DFT results

Calculations on ZrNbO4 (space group P4/mmm) with DFT-PBEsol yield an average DOS within approximately ±0.2 eV of the Fermi level of 0.717 states/eV per atom.
Calculations on gamma-titanium aluminide (space group P4/mmm, no. 123) with PW91 yield an average DOS within approximately ±0.2 eV of the Fermi level of 0.892 states/eV per atom and a mean Fermi speed of 3.721 10⁵ m/s.
Calculations on AlNi (space group R-3m, no. 166) with DFT-PBE yield an average DOS within approximately ±0.2 eV of the Fermi level of 0.389 states/eV per atom and a mean Fermi speed of 6.466 10⁵ m/s.
Calculations on SnSSe (space group R3m, no. 160) with PBE+D3(BJ) yield an average DOS within approximately ±0.2 eV of the Fermi level of 0.316 states/eV per atom and a mean Fermi speed of 5.527 10⁵ m/s.
Calculations on Cs2NaNiF6 (space group Fm-3m, no. 225) with DFT-PBEsol yield an average DOS within approximately ±0.2 eV of the Fermi level of 0.493 states/eV per atom, a degree of spin polarisation around E_F of 99.99 % and a largest atomic spin magnetic moment of 0.804 Bohr magnetons.
With PBE+D3(BJ), we obtain for bismuth monotelluride (BiTe) (space group F-43m, no. 216) an average DOS within approximately ±0.2 eV of the Fermi level of 0.828 states/eV per atom, a mean Fermi speed of 6.167 10⁵ m/s and a ΔE (vs. P-3m1 phase) of 500.6 meV per atom.
With DFT (LDA), we obtain for HfCoGa (space group P-62m, no. 189) (-4.5% biaxial strain parallel to (10-10), zero out-of-plane strain) an average DOS within approximately ±0.2 eV of the Fermi level of 0.633 states/eV per atom.
Calculations on a sheet of CuCl2 (+0.5% biaxial strain in its plane) with DFT-r2SCAN yield an average DOS within approximately ±0.2 eV of the Fermi level of 1.114 states/eV per atom and a largest atomic spin magnetic moment of 0.000 Bohr magnetons.
Calculations on TaNb3N4 (space group P-6m2, no. 187) (biaxial ε_∥ = +1%, (10-10) plane) with DFT (LDA) yield an average DOS within approximately ±0.2 eV of the Fermi level of 0.194 states/eV per atom, an E_strained − E_unstrained of 4.526 meV per atom and an avg. in-plane stress (+ = tension) of 6.917 GPa.
Calculations on NbTa3 (space group Cmmm, no. 65) with WC yield an average DOS within approximately ±0.2 eV of the Fermi level of 1.421 states/eV per atom and a mean Fermi speed of 4.567 10⁵ m/s.
With DFT-PBE, we obtain for Ba2FeSnO6 (space group Fm-3m, no. 225) (remark: doubtful) an average DOS within approximately ±0.2 eV of the Fermi level of 0.155 states/eV per atom and a degree of spin polarisation around E_F of 98.67 %.
With DFT (LDA), we obtain for RhCu3 (space group Cmmm, no. 65) (+1.5% biaxial strain parallel to (001), zero out-of-plane strain) an average DOS within approximately ±0.2 eV of the Fermi level of 0.744 states/eV per atom and a mean Fermi speed of 3.798 10⁵ m/s.
With DFT-PBE, we obtain for Mg3ZnTe4 (space group Pm-3m, no. 221) (remark: doubtful) an average DOS within approximately ±0.2 eV of the Fermi level of 0.203 states/eV per atom.
With WC, we obtain for a two-dimensional crystal of copper(II) oxide (CuO) an average DOS within approximately ±0.2 eV of the Fermi level of 0.428 states/eV per atom.
With DFT-r2SCAN, we obtain for In2VCS (space group P-6m2, no. 187) an average DOS within approximately ±0.2 eV of the Fermi level of 0.367 states/eV per atom, a degree of spin polarisation around E_F of 50.11 % and a largest atomic spin magnetic moment of 1.237 Bohr magnetons.
With DFT (LDA), we obtain for PtNi3GeSi3 (space group Pm) (-3% uniaxial strain along [001]) an average DOS within approximately ±0.2 eV of the Fermi level of 0.291 states/eV per atom.
Calculations on γ-iron with DFT-PBE (remark: not the ground state) yield an average DOS within approximately ±0.2 eV of the Fermi level of 1.490 states/eV per atom, a mean Fermi speed of 3.716 10⁵ m/s, a degree of spin polarisation around E_F of 18.84 %, a shear modulus (VRH average) of 137.8 GPa, a Hill-averaged Young's modulus of 337.7 GPa and a C11 of 328.9 GPa. In experiments on it, the Young's modulus is 120 GPa (austenite (fcc), 1185 K, dynamic technique) and the C11 is 154 GPa (γ (fcc), single crystal, 1428 K, adiabatic, approximate). In experiments on Fe (Im-3m), the shear modulus is 82 GPa (polycrystal, electrolytic).
Calculations on IrCu2Sn (space group R3m, no. 160) (2.5 GPa) with WC yield an average DOS within approximately ±0.2 eV of the Fermi level of 0.272 states/eV per atom.
Calculations on IrRh (space group Pmmm, no. 47) with WC yield an average DOS within approximately ±0.2 eV of the Fermi level of 1.117 states/eV per atom.
Calculations on perovskite SrVO3 (biaxial ε_∥ = -2.4%, (110) plane) with DFT-PBEsol yield an average DOS within approximately ±0.2 eV of the Fermi level of 0.297 states/eV per atom, a largest atomic spin magnetic moment of 0.000 Bohr magnetons, an E_strained − E_unstrained of 17.56 meV per atom and an avg. in-plane stress (+ = tension) of -10.66 GPa.
With revTPSS, we obtain for CoCu (space group P63/mmc) (+1% biaxial strain in the (0001) plane) an average DOS within approximately ±0.2 eV of the Fermi level of 0.736 states/eV per atom, a mean Fermi speed of 4.005 10⁵ m/s, a degree of spin polarisation around E_F of -56.56 % and a largest atomic spin magnetic moment of 1.620 Bohr magnetons.
With SCAN, we obtain for B2 AlCo (space group Pm-3m) an average DOS within approximately ±0.2 eV of the Fermi level of 0.412 states/eV per atom and a mean Fermi speed of 3.022 10⁵ m/s.
Calculations on Ta2PdCoSi4 (space group Pm, no. 6) (3 GPa) with DFT-PBEsol yield an average DOS within approximately ±0.2 eV of the Fermi level of 0.489 states/eV per atom.
Calculations on TiAuCu2 (space group P4/mmm, no. 123) with DFT-PBEsol yield an average DOS within approximately ±0.2 eV of the Fermi level of 0.799 states/eV per atom, a degree of spin polarisation around E_F of 23.28 % and a largest atomic spin magnetic moment of 0.341 Bohr magnetons.